DFT results

Formula, Case, Method, Remark, Result
"Si (001) (2×1 phase, H-capped elsewhere)", "band of the umbrella of CH3 bonded to Si (one mode per cell) at the reacting site after the step SiH3CH3(g) → SiH2CH3* + H* (at the two atoms of one dimer (bare Ge and bare Ge)), supercell cross-section 2.4 nm²", DFT (PBEsol), the product may have lower forms, harmonic wavenumber 1205 cm-1
a-SiO2 terminated by OH at an areal density of 4.1 nm⁻², "band of the antisymmetric deformation of CH3 bonded to N (mixed with the umbrella of CH3 bonded to N; 8 modes per cell) at the reacting site before the step O-H* + O-Hf(C5H5)(NMe2)2* → (O)2Hf(C5H5)(NMe2)* + HNMe2 (earlier: HfCp(NMe2)3 binds at O-H and loses NMe2 as HNMe2), supercell cross-section 1.5 nm²", r²SCAN+rVV10, "such values missed their lab check in r2SCAN+rVV10; one small patch, and a learned potential made the glass", harmonic wavenumber (intensity-weighted mean) 1478 cm-1; harmonic wavenumber with D in place of H 1062 cm-1
monoclinic HfO2, "indium-nitrogen pair (InHf–NO), charge +4, at a 3-fold site of O, C1 symmetry, local vibrational mode: the highest of 3, mainly a stretch of O-N", HSE06 at r²SCAN's lattice, "its lab check passed, but had no case like this; the structure may be metastable in r2SCAN", harmonic wavenumber 1473 cm-1
β-Si3N4(0001) surface terminated with 6.0 NH2 and 6.0 NH per nm², "gain peak (mostly the scissor of NH2 bonded to Si; the lower in wavenumber of 2 such) in the infrared difference spectrum (after less before, reacting groups only, field normal to the surface, 20 cm-1 line width) of the step N-MoF5* + NH3 → N-MoF4(NH2)* + HF (earlier: MoF6 binds at N-H and loses F as HF; one surface proton had also moved), supercell cross-section 1.5 nm²", r²SCAN+rVV10, such values missed their lab check in r2SCAN+rVV10; the product may have lower forms, harmonic wavenumber 1531 cm-1